Within HSE06, SnInSr2Se5 in Cmc2_1 is found to have a theoretical band gap with spin-orbit coupling of 0.00 eV.

Within r2SCAN, InAuCu3 in Imma is found to have a theoretical band gap with spin-orbit coupling of 0.00 eV.

Within HSE06, Sn2CdAs2 in R-3m is found to have a theoretical band gap with spin-orbit coupling of 0.00 eV.

Within r2SCAN, Sr2PtCuGa4 in Amm2 is found to have a theoretical band gap with spin-orbit coupling of 0.00 eV.